First-principles data

Task: estimate the PBEsol result for AlLa5Se8 (space group I-4).
Answer: lattice constant a 8.958 Å and lattice constant c 8.921 Å

Q: What does PBEsol give for Mo3Ta5 (space group C2/m)?
A: The volume is 16.7 Å³ per atom.

Task: estimate the r²SCAN result for AuRbSe3U (space group Cmcm).
Answer: largest spin moment on one atom 2.127 μB

Q: What does PBEsol give for BaFeMnP2(100) (space group I-4m2) (7.6 Å thick film)?
A: The density of states within about 0.2 eV of the Fermi level is 0.725 states/eV per atom, the spin polarisation near the Fermi level is -47.61 % and the largest spin moment on one atom is 2.587 μB.

Task: estimate the r²SCAN result for LaOS(110) (space group Cmce) (10.7 Å thick film).
Answer: mean distance to the nearest neighbour 2.217 Å, distance between the film's outermost nuclei 9.969 Å and shortest distance between two atoms 2.090 Å

Q: What does PET-MAD-S 1.6 (machine-learned potential) give for the N_i[0] defect in Rh2Ru (space group P-3m1) (ruthenium-rich, 27 atoms/cell)?
A: The formation energy is 1.26 eV.

Task: estimate the r²SCAN result for Mg3Zn3Ga2 (space group Cmcm).
Answer: volume 17.8 Å³ per atom

Task: estimate the LDA result for Ni13Au3 (space group Amm2).
Answer: density of states within about 0.4 eV of the Fermi level 1.544 states/eV per atom and largest spin moment on one atom 0.617 μB

Q: What does PET-MAD-S 1.6 (machine-learned potential) give for OsSeTe (space group P2/m)?
A: The volume is 21.3 Å³ per atom.

Task: estimate the HSE06 result for the S_N defect (site 3 of 3) in α-N5P3 (space group C2/c) (1 in every 30 substituted).
Answer: calculated widest gap near the Fermi level 2.051 eV, calculated gap between filled and empty levels 1.328 eV, net spin moment of the cell 1 μB and largest spin moment on one atom 0.141 μB
When N5P3 (amorphous) is measured, the optical gap is 5.1 eV (film, approximate value).

Q: What does LDA give for Al2CuPtRu2 (space group Cmmm)?
A: The calculated band gap is 0.00 eV.

Task: estimate the r²SCAN result for BaIn3Pt(100) (space group I4mm) (9.5 Å thick film).
Answer: mean distance to the nearest neighbour 2.855 Å, distance between the film's outermost nuclei 7.604 Å and shortest distance between two atoms 2.680 Å

Q: What does HSE06 give for the Ga_Au defect (5-fold site) in AlAu3Sr2Zn4 (space group C222) (1 in every 9 substituted) (remark: doubtful: the cells may differ in a second way, such as a distortion that only some of them made, so their differences needn't come from the stated change)?
A: The substitution energy is 0.46 eV.

Q: What does r²SCAN give for AgAu3Ga3 (space group Fmm2)?
A: The lattice constant a is 4.305 Å, the lattice constant b is 4.308 Å, the lattice constant c is 26.24 Å, the density is 12.39 g/cm³, the mean distance to the nearest neighbour is 2.812 Å and the mean distance from Ag to its 12 nearest neighbours is 2.960 Å.

Q: What does LDA give for the (11-20) surface of LiLuTe2 (space group R-3m) (14.7 Å film)?
A: The ionization potential is 5.02 eV.

Task: estimate the PET-OMAD-S+D3(BJ) (machine-learned potential) result for Sn2BiSbSeS4 (space group Cm).
Answer: volume 24.4 Å³ per atom

Q: What does rev-vdW-DF2 give for the Nb_Ta defect in S7SeSn3Ta (space group P3m1) (1 in every 4 substituted) (remark: doubtful: it includes the strain energy of another functional's geometry)?
A: The substitution energy is -0.09 eV.

Task: estimate the r2SCAN+SOC result for CuZnAs (space group P63mc) (remark: doubtful: it includes the strain energy of another functional's geometry).
Answer: formation energy -0.11 eV per atom

Q: What does PBEsol give for orthorhombic inverse perovskite OSiSr3(100) (10.6 Å thick film)?
A: The electron affinity is 1.73 eV.

Task: estimate the PBEsol result for CGaMnTi(10-10) (space group P6_3mc) (5.1 Å thick film).
Answer: mean distance to the nearest neighbour 2.093 Å, distance between the film's outermost nuclei 5.799 Å and shortest distance between two atoms 1.882 Å

Task: estimate the PBEsol result for BaPdSn (space group P2_13).
Answer: formation energy -0.75 eV per atom

Task: estimate the PBEsol+SOC result for Cu3Au-type InPt3(111) (9.2 Å thick film) (remark: doubtful: it includes the strain energy of another functional's geometry).
Answer: surface energy 1.57 J/m²

Q: What does LDA give for TiZnZr4(110) (space group P4/mmm) (4.4 Å thick film)?
A: The work function is 3.50 eV.

Task: estimate the HSE06 result for the Be_Li defect (site 2 of 2) in Föppl-structure LiO (1 in every 16 substituted).
Answer: substitution energy -1.06 eV